When the complex formed by a sulfur-on-carbon substitution and a nitrogen-on-carbon substitution in 4H-SiC (P63mc) (4H polytype, charge 0, spin 1/2, on the hexagonal site of C and the quasi-cubic site of C, about Cs symmetry, nucleus: C with 4 Si at 1.88 to 1.89 Å, 3.56 Å from the atom with the most spin, mean of 2 alike) is calculated with PBEsol on HSE06 geometries (remark: probably depends on the cell's size), the isotropic ¹³C hyperfine coupling constant is 32.6 MHz, the anisotropic ¹³C HFC A_aniso (A∥ = A_iso + 2A_aniso) is 0.23 MHz and the N↑ − N↓ in the atom's Voronoi cell is 0.007 electrons.